Simulation summary

When Pb3HfTiMnO9 (P3m1) is calculated with MACE-MPA-0 (machine-learned potential) (remark: without LO-TO splitting), the top zone-centre optical mode is 766 cm^-1.

When Co5Ni3 (I-4m2) is calculated with EAM (force field) (remark: without LO-TO splitting), the top zone-centre optical mode is 318 cm^-1.

When Ta2AuNiCu2In2 (P-4m2) is calculated with SevenNet-l3i5 (machine-learned potential) (remark: doubtful: it relaxed to a cell whose proportions differ from the given one's by over 8%; without LO-TO splitting), the top zone-centre optical mode is 214 cm^-1.

When Ca3In2O6 (I4/mmm) is calculated with MACE-MPA-0+D3(BJ) (machine-learned potential) (remark: without LO-TO splitting), the top zone-centre optical mode is 654 cm^-1.

We ran r2SCAN+D3(BJ) on C12H12S4 (P2_1/c) (at a pressure of 6 GPa) (remark: without LO-TO splitting) and found that its top zone-centre optical mode is 3156 cm^-1.

We ran SevenNet-0 (machine-learned potential) on SrPbF6 (R-3) (remark: without LO-TO splitting) and found that its top zone-centre optical mode is 510 cm^-1.

We ran MACE-MPA-0 (machine-learned potential) on MnOs6Al5 (Cmmm) (remark: without LO-TO splitting) and found that its top zone-centre optical mode is 339 cm^-1.

When CaNiO3 (Pm-3m) is calculated with MACE-MPA-0 (machine-learned potential) (remark: without LO-TO splitting), the top zone-centre optical mode is 489 cm^-1.